Compound & System & Method & Remark & Isotropic ²⁹Si hyperfine coupling a [MHz] & Axial ²⁹Si hyperfine coupling b (A∥ = a + 2b) [MHz] \\
\hline
4H-CSi & substitutional F impurity at the C site paired with a substitutional vanadium impurity at the Si site, 4H polytype, charge 0, spin 1, on the hexagonal site of Si and the quasi-cubic site of C, about Cs symmetry, nucleus: Si with 4 C at 1.85 to 1.91 Å, 3.09 Å from the atom with the most spin, mean of 2 alike & HSE06 & the isotropic part lacks core polarization & -17.8 & -1.00 \\